First-principles data

- removal of NH$_2$ from gaseous NbO(NH$_2$)$_2$ to leave NbO(NH$_2$): ωB97M-V//ωB97X-D3(BJ) (remark: not checked against measurements) bond dissociation energy at 0 K 4.53 eV
- gas-phase dissociation AlCl3(NCMe) → AlCl2(NCMe) + Cl, NCMe: acetonitrile: CCSD(T)//ωB97X-D3(BJ) (remark: not checked against measurements) bond dissociation energy at 0 K 5.34 eV
- the gas-phase dissociation NEt2 → CH3CHNCH2CH3 + H, parent molecule: diethylaminyl radical: B2GP-PLYP-D3(BJ)//ωB97X-D3(BJ) (remark: not checked against measurements) bond dissociation energy at 0 K 1.19 eV
- the gas-phase dissociation RhCp(CO) → Rh(CO) + Cp: ωB97M-V//ωB97X-D3(BJ) (remark: not checked against measurements; unsure, as CCSD(T) disagrees; a ground state's spin is unsure) bond dissociation energy at 0 K 2.84 eV
- Cl atom loss from gaseous CuCl(OH$_2$) to form Cu(OH$_2$): CCSD(T)//ωB97X-D3(BJ) (remark: not checked against measurements) bond dissociation energy at 0 K 4.83 eV
- gas-phase dissociation ZrCl3(OMe) → ZrCl2(OMe) + Cl: ωB97M-V//ωB97X-D3(BJ) (remark: not checked against measurements) bond dissociation energy at 0 K 4.98 eV
- removal of H$_2$O from gaseous SiH$_2$(OH$_2$) to leave SiH$_2$: r2SCAN-D4//ωB97X-D3(BJ) (remark: not checked against measurements) bond dissociation energy at 0 K 0.68 eV
- the gas-phase dissociation S(OH) → S + OH: CCSD(T)//ωB97X-D3(BJ) (remark: not checked against measurements) bond dissociation energy at 0 K 3.20 eV